r²SCAN gives ScIn(PO4)2 (I-4m2) an elastic tensor component C11 of 279 GPa, an elastic tensor component C12 of 44.6 GPa, an elastic tensor component C13 of 128 GPa, an elastic tensor component C33 of 416 GPa, an elastic tensor component C44 of 87.6 GPa and an elastic tensor component C66 of 31.2 GPa.